Calculated properties

Within r2SCAN ΔSCF on r2SCAN+rVV10 geometries, an O atom (bonded to C and Ru; O-C 1.27 Å, O-Ru 2.05 Å) of intact adsorbed Ru(acac)3 on clean Ru(0001) (coverage 0.63 per nm²) (remark: its lab check passed, but had no case like this; partly dissociated, with a bond stretched by over 18%; a charge-transfer final state, so the main line may lie higher) is found to have an O 1s core-level binding energy relative to E<sub>F</sub> (calibrated against one experimental peak) of 531.37 eV.
the reaction W(CH3)Cl5* → WCl5* + CH3* on W(110) was studied in harmonic transition-state theory on optB88-vdW//rev-vdW-DF2 (remark: the same calculation in rev-vdW-DF2 missed its lab check on barriers; the path may rise further; the barrier may be far too high, as the path may not begin at the reactant's lowest pose; only an estimate, as no saddle converged), where its log10 of the rate constant of the forward reaction in s⁻¹ at 200 °C equals 10.5, its log10 of the rate constant of the forward reaction in s⁻¹ at 300 °C equals 11.1, its log10 of the rate constant of the forward reaction in s⁻¹ at 400 °C equals 11.6 and its log10(k<sub>rev</sub>/s⁻¹) at 300 °C, per site at unit coverages equals -16.0.
The Li<sub>i</sub>-Mg<sub>Si</sub> complex in low quartz (SiO<sub>2</sub>) (in its lowest form at each charge) was studied in DD-r2SCAN (remark: not checked against measurements), where its Ω<sub>rel</sub> for q = -1 with E<sub>F</sub> at the valence-band maximum equals 23.8 Å^3, its defect relaxation volume in charge state -1 at E<sub>F</sub> = E<sub>CBM</sub> equals 3.1 Å^3, its slope of defect formation energy vs. (001) biaxial tensile strain, charge state -1, Fermi level at VBM equals -129 meV/%, its strain derivative of the defect formation energy for uniaxial stress along [100] (tensile strain positive), charge state -1, E<sub>F</sub> at the VBM, minimum over defect orientations equals -81 meV/% and its strain coefficient of the formation energy (tension positive) for uniaxial loading along [100] with free lateral relaxation, most positive over orientations, charge -1, Fermi level at E<sub>V</sub> equals -2 meV/%.
gaseous SiI(OMe) (name: iodo(methoxo)silicon) was studied in binary-encounter-Bethe (BEB) theory on G0W0 levels//ωB97X-D3(BJ) (remark: not checked against measurements), where its energy of the electron-impact ionisation cross-section maximum equals 62 eV.
The V<sub>O</sub>-Si<sub>Hf</sub> complex in HfSiO<sub>4</sub> in No. 141 (in its lowest form at each charge) was studied in DD-r2SCAN (remark: not checked against measurements), where its Ω<sub>rel</sub> at q = 0 equals -8.5 Å^3, its dE_f/dε for biaxial strain in the (001) plane, tension positive, q = 0 equals 309 meV/%, its minimum ∂E<sub>form</sub>/∂ε over orientations, uniaxial tension along [100] with lateral relaxation, charge state 0 equals 65 meV/% and its strain sensitivity of the defect formation energy under [100] uniaxial tensile stress, signed maximum over orientations (q = 0) equals 228 meV/%.
Within HSE06 on r2SCAN geometries, an O atom (bonded to 4 Zn at 1.93 to 2.00 Å) in non-crystalline In–Ga–Zn oxide with [In]:[Ga]:[Zn] = 1:3:6 (defect-free, quenched sample 6) (remark: such values missed their lab check; a learned potential made the glass) is found to have a NQCC C_Q for ¹⁷O of -2.74 MHz.
N on O's site next to interstitial H in bixbyite In2O3 in Ia-3 (net spin 1 μB at charge +1 and 0 μB at charge 0, in a metastable form at charge +1) was studied in DFT-HSE06 (remark: one charge is never the lowest (negative U); the host also self-traps holes; such barriers missed their lab check, and real ones can be far lower), where its Marcus barrier height for hole trapping at the defect with charge 0 equals 0.00 eV.
Within transition-state theory on r2SCAN+rVV10, one triplet O2 molecule in Al<sub>2</sub>O<sub>3</sub> in the amorphous state (at one cell's bottleneck, centred 1.63 Å from the nearest atom of the undisturbed glass, closest contact O to Al 2.02 Å) (remark: not checked against measurements; a learned potential made the glass; bonds of the glass change; the search can miss sites where the gas takes an electron or reacts; for the intact gas, which may also react with the glass; what the saddle joins is unconfirmed; the gas is partly an ion, which semilocal DFT favours; some of the gas's spin passes to the glass; the barrier is only a lower bound for its path; a lower path may be missing; the top is approximate, as no saddle converged; uncertain by an order of magnitude or more; a real film may be far more permeable) is found to have a base-10 logarithm of the gas permeability of that cell in mol/(m·s·Pa) at 25 °C in the dilute limit of -89.5, a base-10 logarithm of the gas permeability of that cell in mol/(m·s·Pa) at 200 °C in the dilute limit of -62.4 and a base-10 logarithm of the gas permeability of that cell in mol/(m·s·Pa) at 400 °C in the dilute limit of -48.6.
an antipolar o-ZrO<sub>2</sub> (001) film (Pbca, freestanding, 6 cation layers thick) (indexed on a 10.1 × 5.3 × 5.1 Å cell, bare, doped with 2 Al for Zr and 1 O vacancy per 53 Å² cell, dopants in the middle layers) was studied in LDA on r2SCAN+rVV10 geometries (remark: not checked against measurements; the doped film is only metastable; includes a rearrangement of a face), where its Al incorporation energy with corundum as the source and monoclinic ZrO<sub>2</sub> as the sink equals 1.507 eV per Al and its unsigned change in vacuum-level step relative to the undoped film equals 0.32 eV.
an additional iridium atom in the amorphous Y<sub>2</sub>Si<sub>2</sub>O<sub>7</sub> matrix (charge +3, mean over cells' lowest sites) was studied in DFT-r2SCAN (remark: a learned potential made the glass), where its net Bader charge of Ir equals 1.40 e and its total magnetic moment equals 0.0 μB.
CH<sub>3</sub>CCH<sub>2</sub>_ads → CH<sub>3</sub>CCH_ads + H_ads on aluminum-terminated Ni<sub>2</sub>Al<sub>3</sub>(10-11) was studied in optB88-vdW//rev-vdW-DF2 (remark: the same calculation in rev-vdW-DF2 missed its lab check), where its forward barrier E<sub>a</sub>,fwd, referenced to the adsorbed reactant equals 0.53 eV.
Ga on Ni's site in Ni3Si in Pm-3m (rich limits set by the pure elements or spontaneous vacancies, ignoring other compounds) was studied in RPBE on r2SCAN geometries (remark: not checked against measurements), where its heat of solution of bulk gallium at the Ni-rich limit equals 0.23 eV and its heat of solution of bulk gallium at the Si-rich limit equals -0.34 eV.